Calculated properties

La<sub>2</sub>NBr<sub>2</sub>F [Ibam] by DFT-r2SCAN → r2SCAN Boltzmann-transport lattice thermal conductivity κ<sub>l</sub> along the best-conducting direction at 300 K 4.27 W/mK, thermal-conductivity-weighted median phonon mean free path at 300 K from r2SCAN BTE calculations 10.4 nm, isotropic average of the lattice thermal conductivity tensor at 300 K without isotopic disorder (phonon Boltzmann equation, r2SCAN meta-GGA) 2.54 W/mK, proportion of heat-carrying phonon scattering due to four-phonon interactions in an r2SCAN BTE calculation at 300 K 10 %
lithium niobate-type magnesium titanate, temperature: 300 by DFT-r2SCAN → r2SCAN Boltzmann-transport lattice thermal conductivity κ<sub>l</sub> along the best-conducting direction at 300 K 12.66 W/mK, κ<sub>lat</sub> along the lowest-conductivity axis (T = 300 K, BTE, r²SCAN) 12.29 W/mK, ratio of κ<sub>L</sub> in the most conductive direction to that in the least conductive at 300 K (Boltzmann transport, r²SCAN) 1.03, isotropic average of the lattice thermal conductivity tensor at 300 K without isotopic disorder (phonon Boltzmann equation, r2SCAN meta-GGA) 12.69 W/mK, ⟨Γ/ω⟩ (phonon BTE, r2SCAN, 300 K) 1.3 %, fraction of the phonon thermal conductivity carried by interband tunneling at 300 K (r2SCAN BTE) 4 %
rhombohedral lanthanum aluminate, temperature: 300 by DFT-r2SCAN → r2SCAN Boltzmann-transport lattice thermal conductivity κ<sub>l</sub> along the best-conducting direction at 300 K 11.40 W/mK, κ<sub>lat</sub> along the lowest-conductivity axis (T = 300 K, BTE, r²SCAN) 9.36 W/mK, ratio of κ<sub>L</sub> in the most conductive direction to that in the least conductive at 300 K (Boltzmann transport, r²SCAN) 1.22, isotropic average of the lattice thermal conductivity tensor at 300 K without isotopic disorder (phonon Boltzmann equation, r2SCAN meta-GGA) 10.05 W/mK, ⟨Γ/ω⟩ (phonon BTE, r2SCAN, 300 K) 2.1 %, fraction of the phonon thermal conductivity carried by interband tunneling at 300 K (r2SCAN BTE) 7 %
RbYO<sub>2</sub> [R-3m], temperature: 300 by DFT-r2SCAN → r2SCAN Boltzmann-transport lattice thermal conductivity κ<sub>l</sub> along the best-conducting direction at 300 K 9.19 W/mK, isotropic average of the lattice thermal conductivity tensor at 300 K without isotopic disorder (phonon Boltzmann equation, r2SCAN meta-GGA) 7.78 W/mK, proportion of heat-carrying phonon scattering due to four-phonon interactions in an r2SCAN BTE calculation at 300 K 13 %, thermal-conductivity-weighted median phonon mean free path at 300 K from r2SCAN BTE calculations 15.0 nm
TiPN<sub>3</sub> [Cc], temperature: 300 by DFT-r2SCAN → r2SCAN Boltzmann-transport lattice thermal conductivity κ<sub>l</sub> along the best-conducting direction at 300 K 52.67 W/mK, isotropic average of the lattice thermal conductivity tensor at 300 K without isotopic disorder (phonon Boltzmann equation, r2SCAN meta-GGA) 39.88 W/mK, proportion of heat-carrying phonon scattering due to four-phonon interactions in an r2SCAN BTE calculation at 300 K 3 %, thermal-conductivity-weighted median phonon mean free path at 300 K from r2SCAN BTE calculations 197.4 nm
CsIn<sub>3</sub>Ga<sub>2</sub>Te<sub>8</sub> [C2/m], temperature: 300 by r²SCAN+rVV10 → r2SCAN Boltzmann-transport lattice thermal conductivity κ<sub>l</sub> along the best-conducting direction at 300 K 1.26 W/mK, κ<sub>lat</sub> along the lowest-conductivity axis (T = 300 K, BTE, r²SCAN) 0.27 W/mK, ratio of κ<sub>L</sub> in the most conductive direction to that in the least conductive at 300 K (Boltzmann transport, r²SCAN) 4.64, isotropic average of the lattice thermal conductivity tensor at 300 K without isotopic disorder (phonon Boltzmann equation, r2SCAN meta-GGA) 0.66 W/mK, mean relative phonon linewidth at 300 K (dispersion-corrected r2SCAN) 4.4 %, relative coherence contribution to the lattice thermal conductivity at 300 K (dispersion-corrected r2SCAN) 20 %
orthorhombic lanthanum lutetium oxide, temperature: 300 by DFT-r2SCAN → r2SCAN Boltzmann-transport lattice thermal conductivity κ<sub>l</sub> along the best-conducting direction at 300 K 2.88 W/mK, isotropic average of the lattice thermal conductivity tensor at 300 K without isotopic disorder (phonon Boltzmann equation, r2SCAN meta-GGA) 2.83 W/mK, proportion of heat-carrying phonon scattering due to four-phonon interactions in an r2SCAN BTE calculation at 300 K 19 %, thermal-conductivity-weighted median phonon mean free path at 300 K from r2SCAN BTE calculations 39.8 nm
cubic antiperovskite Mg<sub>3</sub>SbN, temperature: 300 by r²SCAN+rVV10 → r2SCAN Boltzmann-transport lattice thermal conductivity κ<sub>l</sub> along the best-conducting direction at 300 K 9.15 W/mK, isotropic average of the lattice thermal conductivity tensor at 300 K without isotopic disorder (phonon Boltzmann equation, r2SCAN meta-GGA) 9.42 W/mK, proportion of heat-carrying phonon scattering due to four-phonon interactions in an r2SCAN BTE calculation at 300 K 9 %, thermal-conductivity-weighted median phonon mean free path at 300 K from r2SCAN BTE calculations 22.0 nm
orthorhombic bismuth metasilicate [Cmc2<sub>1</sub>] by DFT-r2SCAN → r2SCAN Boltzmann-transport lattice thermal conductivity κ<sub>l</sub> along the best-conducting direction at 300 K 3.15 W/mK, thermal-conductivity-weighted median phonon mean free path at 300 K from r2SCAN BTE calculations 3.8 nm, isotropic average of the lattice thermal conductivity tensor at 300 K without isotopic disorder (phonon Boltzmann equation, r2SCAN meta-GGA) 1.94 W/mK, proportion of heat-carrying phonon scattering due to four-phonon interactions in an r2SCAN BTE calculation at 300 K 21 %
scheelite-type SrZnF<sub>4</sub>, temperature: 300 by DFT-r2SCAN → r2SCAN Boltzmann-transport lattice thermal conductivity κ<sub>l</sub> along the best-conducting direction at 300 K 2.00 W/mK, isotropic average of the lattice thermal conductivity tensor at 300 K without isotopic disorder (phonon Boltzmann equation, r2SCAN meta-GGA) 1.91 W/mK, proportion of heat-carrying phonon scattering due to four-phonon interactions in an r2SCAN BTE calculation at 300 K 18 %, thermal-conductivity-weighted median phonon mean free path at 300 K from r2SCAN BTE calculations 6.5 nm
alpha-lanthanum metaborate by DFT-r2SCAN → r2SCAN Boltzmann-transport lattice thermal conductivity κ<sub>l</sub> along the best-conducting direction at 300 K 10.24 W/mK, thermal-conductivity-weighted median phonon mean free path at 300 K from r2SCAN BTE calculations 13.6 nm, isotropic average of the lattice thermal conductivity tensor at 300 K without isotopic disorder (phonon Boltzmann equation, r2SCAN meta-GGA) 5.77 W/mK, proportion of heat-carrying phonon scattering due to four-phonon interactions in an r2SCAN BTE calculation at 300 K 13 %
zinc rhodium oxide spinel, temperature: 300 by DFT-r2SCAN → r2SCAN Boltzmann-transport lattice thermal conductivity κ<sub>l</sub> along the best-conducting direction at 300 K 52.60 W/mK, isotropic average of the lattice thermal conductivity tensor at 300 K without isotopic disorder (phonon Boltzmann equation, r2SCAN meta-GGA) 54.79 W/mK, proportion of heat-carrying phonon scattering due to four-phonon interactions in an r2SCAN BTE calculation at 300 K 6 %, thermal-conductivity-weighted median phonon mean free path at 300 K from r2SCAN BTE calculations 182.5 nm
LuPaO<sub>4</sub> [I4<sub>1</sub>/amd], temperature: 300 by DFT-r2SCAN → r2SCAN Boltzmann-transport lattice thermal conductivity κ<sub>l</sub> along the best-conducting direction at 300 K 9.39 W/mK, κ<sub>lat</sub> along the lowest-conductivity axis (T = 300 K, BTE, r²SCAN) 9.24 W/mK, ratio of κ<sub>L</sub> in the most conductive direction to that in the least conductive at 300 K (Boltzmann transport, r²SCAN) 1.02, isotropic average of the lattice thermal conductivity tensor at 300 K without isotopic disorder (phonon Boltzmann equation, r2SCAN meta-GGA) 9.29 W/mK, ⟨Γ/ω⟩ (phonon BTE, r2SCAN, 300 K) 2.8 %, fraction of the phonon thermal conductivity carried by interband tunneling at 300 K (r2SCAN BTE) 10 %
RbScS<sub>2</sub> [R-3m], temperature: 300 by DFT-r2SCAN → r2SCAN Boltzmann-transport lattice thermal conductivity κ<sub>l</sub> along the best-conducting direction at 300 K 5.09 W/mK, isotropic average of the lattice thermal conductivity tensor at 300 K without isotopic disorder (phonon Boltzmann equation, r2SCAN meta-GGA) 4.65 W/mK, proportion of heat-carrying phonon scattering due to four-phonon interactions in an r2SCAN BTE calculation at 300 K 8 %, thermal-conductivity-weighted median phonon mean free path at 300 K from r2SCAN BTE calculations 16.2 nm
Y<sub>2</sub>Th<sub>5</sub>O<sub>13</sub> [R3m] by DFT-r2SCAN → r2SCAN Boltzmann-transport lattice thermal conductivity κ<sub>l</sub> along the best-conducting direction at 300 K 4.56 W/mK, thermal-conductivity-weighted median phonon mean free path at 300 K from r2SCAN BTE calculations 8.7 nm, isotropic average of the lattice thermal conductivity tensor at 300 K without isotopic disorder (phonon Boltzmann equation, r2SCAN meta-GGA) 3.76 W/mK, proportion of heat-carrying phonon scattering due to four-phonon interactions in an r2SCAN BTE calculation at 300 K 13 %
Mg2VN3 [Cmc21], temperature: 300, grain: 20 by DFT-r2SCAN → r2SCAN Boltzmann-transport lattice thermal conductivity κ<sub>l</sub> along the best-conducting direction at 300 K 36.85 W/mK, isotropic average of the lattice thermal conductivity tensor at 300 K without isotopic disorder (phonon Boltzmann equation, r2SCAN meta-GGA) 35.98 W/mK, proportion of heat-carrying phonon scattering due to four-phonon interactions in an r2SCAN BTE calculation at 300 K 3 %, thermal-conductivity-weighted median phonon mean free path at 300 K from r2SCAN BTE calculations 89.3 nm, κ<sub>lat</sub> along the a axis at 300 K from the phonon Boltzmann equation in r2SCAN 31.54 W/mK, BTE-calculated b-direction phonon thermal conductivity κ<sub>ph</sub> at 300 K in r2SCAN 36.85 W/mK